Simulation summary

When Pd substituting for Cu (site 2 of 5) in Co3Ni2Cu5 in P3m1 (20% Pd) is calculated with HSE06 (remark: doubtful: the cell isn't fully relaxed), the DOS within ~0.4 eV of E$_{F}$ is 0.352 states/eV per atom, the spin polarization around the Fermi energy is -28.84 %, the M$_{tot}$ per cell is 7.742 μB and the largest local magnetic moment (spin contribution) is 2.190 μB.
We ran LDA on a neutral Ba vacancy (VBa) in hexagonal Zn$_{2}$Ni$_{3}$Ba in P6/mmm, no. 191 (periodic cell with 36 atoms) and found that its DOS within ~0.4 eV of E$_{F}$ is 0.612 states/eV per atom.
We ran HSE06+D3(BJ) on Zr substituting for Nb (site 2 of 2) in PtTiNb2S8 in P3m1 (1 in 8) and found that its DOS within ~0.4 eV of E$_{F}$ is 0.246 states/eV per atom.
When Pt replacing Pd (PtPd) (site 4 of 5) in tetragonal CuPd$_{14}$Mn in P4/mmm, no. 123 (substitution level 1/28) is calculated with PBEsol, the DOS within ~0.4 eV of E$_{F}$ is 1.362 states/eV per atom, the spin polarization around the Fermi energy is 6.16 %, the M$_{tot}$ per cell is 10.69 μB and the largest local magnetic moment (spin contribution) is 3.882 μB.
We ran PBEsol on Si replacing C (SiC) (7-fold site) in tetragonal Ni$_{5}$Ce$_{2}$C$_{3}$ in P4/mbm, no. 127 (substitution level 1/12) and found that its DOS within ~0.4 eV of E$_{F}$ is 2.001 states/eV per atom, its spin polarization around the Fermi energy is 36.72 %, its M$_{tot}$ per cell is 3.83 μB and its largest local magnetic moment (spin contribution) is 0.427 μB.
When a neutral Pt vacancy (VPt) in tetragonal Ni$_{4}$Pt in I4/m, no. 87 (periodic cell with 30 atoms) is calculated with SOGGA11, the DOS within ~0.4 eV of E$_{F}$ is 1.633 states/eV per atom, the spin polarization around the Fermi energy is -51.98 %, the M$_{tot}$ per cell is 16.83 μB and the largest local magnetic moment (spin contribution) is 0.708 μB.
We ran HSE06 on Ga replacing Sn (GaSn) in monoclinic SnSi$_{7}$ in P2$_{1}$/m, no. 11 (substitution level 1/8) and found that its DOS within ~0.4 eV of E$_{F}$ is 0.093 states/eV per atom.
We ran HSE06 on Al replacing Si (AlSi) in orthorhombic AgSr$_{2}$GeSi$_{2}$ in Fmmm, no. 69 (substitution level 1/8) and found that its DOS within ~0.4 eV of E$_{F}$ is 0.191 states/eV per atom.